Calculated properties

compound & space group & case & functional & result \\
\hline
HgF & I4/mmm & at 1 GPa & HSE06+D3 & theoretical smallest valence-to-conduction band gap at the same k-point 3.620 eV \\
Co3Ni5 & I-4m2 & - & GGA-PBEsol & formation energy per atom 0.00 eV atom⁻¹ \\